Computed values

crystal & system & theory & remark & result \\
\hline
bare Mo(110) & reaction MoO2Cl2 → MoOCl2* + O* at a full inhibitor layer of 3-hexyne (bound by hexyne → C6H9* + ½ H2; 3.3 per nm²), 1.54 nm² cell & r²SCAN+rVV10 & not checked against measurements; other bonds change too & energy of the adsorbed products relative to the separated reactants -2.87 eV \\
bare ruthenium(0001) & reaction HfI4 → HfI3* + I* at a full inhibitor layer of butanal (bound by butanal → C4H7O* + ½ H2; 3.8 per nm²), less one molecule per cell,, simulation cell cross-section 1.57 nm² & optB88-vdW//r²SCAN+rVV10 & not checked against measurements; the inhibitors move aside, over an unknown barrier & energy of the adsorbed products relative to the separated reactants -3.75 eV \\
elementary step Al(CH3)3* + RhCl3* → Al(CH3)3Cl* + RhCl2* on Al/Rh-terminated RhAl(110) & - & rev-vdW-DF2 & this method puts whole depositions too far uphill; a pose with a barely broken bond is lower & energy change of the surface reaction, each species adsorbed on its own -0.42 eV \\
bare tungsten(110) & reaction Zr(NMe2)4 → Zr(NMe2)3* + NMe2* (Zr(NMe2)4 = tetrakis(dimethylamido)zirconium) at a full inhibitor layer of acetylacetone (enol) (bound by Hacac → C5H7O2* + ½ H2; 2.7 per nm²), simulation cell cross-section 1.48 nm² & rev-vdW-DF2//r²SCAN+rVV10 & not checked against measurements; the inhibitors move aside, over an unknown barrier & energy of the adsorbed products relative to the separated reactants 1.54 eV \\